Simulation summary

With harmonic transition-state theory on r2SCAN+rVV10//rev-vdW-DF2, we obtain for the bond-breaking step that turns adsorbed NH3 into adsorbed NH2 plus hydrogen adatom on Al/Sc-terminated Al3Sc(111) (remark: the same calculation in rev-vdW-DF2 missed its lab check on barriers) a log10(k1/s⁻¹), forward step, T = 200 °C of 0.3, a log10(k1/s⁻¹), forward step, T = 300 °C of 2.3, a log10(k1/s⁻¹), forward step, T = 400 °C of 3.7, a log₁₀(k_−1/s⁻¹), reverse step, per site with θ = 1 for each reacting adsorbate, T = 300 °C of -2.1 and a log10 of the reactive sticking coefficient at 300 °C of -3.7.

Calculations on *AlCl3 → *AlCl2 + *Cl over Mo(111) with harmonic transition-state theory on RPBE//rev-vdW-DF2 (remark: it probably has a faster way to split) yield a log10(k1/s⁻¹), forward step, T = 200 °C of 8.5, a log10(k1/s⁻¹), forward step, T = 300 °C of 9.2, a log10(k1/s⁻¹), forward step, T = 400 °C of 9.7, a log₁₀(k_−1/s⁻¹), reverse step, per site with θ = 1 for each reacting adsorbate, T = 300 °C of 7.2 and a log10 of the reactive sticking coefficient at 300 °C of 0.0.

With harmonic transition-state theory on optB88-vdW//rev-vdW-DF2, we obtain for the reaction RuCp(CO)* → Ru(Cp)* + CO* on Ru(0001) (remark: the same calculation in rev-vdW-DF2 missed its lab check on barriers) a log10(k1/s⁻¹), forward step, T = 200 °C of 11.0, a log10(k1/s⁻¹), forward step, T = 300 °C of 11.4, a log10(k1/s⁻¹), forward step, T = 400 °C of 11.6 and a log₁₀(k_−1/s⁻¹), reverse step, per site with θ = 1 for each reacting adsorbate, T = 300 °C of 9.2.

Calculations on the reaction of adsorbed SiCl with adsorbed H to form adsorbed HCl and adsorbed Si on rhodium (111) with harmonic transition-state theory on rev-vdW-DF2 (remark: this method missed its lab check on barriers; only an estimate, as no saddle converged) yield a log10(kf/s⁻¹) at 200 °C, per site at unit coverages of -3.6, a log10(kf/s⁻¹) at 300 °C, per site at unit coverages of -0.6, a log10(kf/s⁻¹) at 400 °C, per site at unit coverages of 1.6 and a log₁₀(k_−1/s⁻¹), reverse step, per site with θ = 1 for each reacting adsorbate, T = 300 °C of 11.8.